r2SCAN+U+rVV10 run on V₂In₂O₇ [C2/m, monoclinic] finished: ΔHf = -2.18 eV/atom